Calculated properties

MgCN₂ in No. 12 by GGA-PBEsol → volume 11 Å³/atom
CdPb₃Se₄ in No. 221 by optB88-vdW → volume 29 Å³/atom